DFT results

When the dissociation step *CNH2 → *NH2 + *C on the (10-15) facet of Ru is calculated with harmonic transition-state theory on optB88-vdW//rev-vdW-DF2 (remark: the same calculation in rev-vdW-DF2 missed its lab check on barriers), the log10(k1/s⁻¹), forward step, T = 200 °C is 3.8, the log10(k1/s⁻¹), forward step, T = 300 °C is 5.5, the log10(k1/s⁻¹), forward step, T = 400 °C is 6.7 and the log10 of the reverse rate coefficient in s⁻¹ per surface site at 300 °C, for unit coverages of the reacting species is -0.8.